At the rev-vdW-DF2//r2SCAN+rVV10 level, the reconstructed clean β-Si$_3$N$_4$(0001) surface after replacement of 2.7 N atoms per nm² with 3 Cl each (cell area 1.50 nm²) (remark: a rebuilt layer, which a real surface needn't reach) shows a change in the vacuum level from the unmodified surface, with potentials aligned deep in the slab of 0.07 eV.
At the rev-vdW-DF2//r2SCAN+rVV10 level, m-HfO$_2$(001) with 7.6 bridging OH nm⁻², after F substitution of 7.6 OH nm⁻² (cell area 1.05 nm²) shows a change in the vacuum level from the unmodified surface, with potentials aligned deep in the slab of 0.85 eV.